- MgScCu2 [#225]: r2SCAN energy of formation -0.21 eV per atom